DFT results

We ran PBE on a nanosheet of ordered W₀.₅Mo₀.₅VO₅ in P4̄, #81 (1L) (remark: doubtful: it includes the strain energy of another functional's geometry) and found that its E_form is -2.14 eV per atom.
When the (010) surface of GeSe2O6 in P21/c (7.0 Å film) is calculated with HSE06@PBE, the VBM depth below vacuum is 8.60 eV.
When CoNi2Cu in P4mm is calculated with PBE, the wavenumber of the lowest-lying optical phonon at the Brillouin zone centre (negative if imaginary) is 138.7 cm-1.
When TiW₂ in P3̄m1, #164 is calculated with LDA (remark: doubtful: it includes the strain energy of another functional's geometry), the E_form is -0.10 eV per atom.
We ran PET-OMAD-S (machine-learned potential) on InGaNAs in P3m1, #156 and found that its E_form is -0.11 eV per atom.
When ordered In₀.₂₅Al₀.₁₂₅Ga₀.₆₂₅As in Cm, #8 is calculated with AM05 (remark: doubtful: it includes the strain energy of another functional's geometry), the ΔE_mix vs. Amm2 InGa₃As₄ and Amm2 InAl₃As₄ is 1.062 meV per atom.
We ran PBEsol on a nanosheet of CrBr₂Cl and found that its largest on-site spin moment is 2.875 μ_B.
We ran r²SCAN on the (11-20) surface of Ga2BAs3 in P3m1 (7.7 Å film) and found that its surface energy is 0.55 J m-2.
When W3Au5 in Im-3m is calculated with r²SCAN, the E_form is 0.80 eV per atom.
When Pd2TeSe3 in P21 is calculated with optB88-vdW (remark: doubtful: it includes the strain energy of another functional's geometry), the E_form is -0.22 eV per atom.
When Hg₃Mg₃Se₄S₂ in Cm, #8 is calculated with LDA (remark: doubtful: the gap is so narrow that the bands may be inverted), the directional harmonic mean hole mass ⟨1/m_h*⟩⁻¹ is 0.119 m₀.
We ran PBEsol on Li2TaNbO6 in R3 and found that its compression modulus is 88 GPa.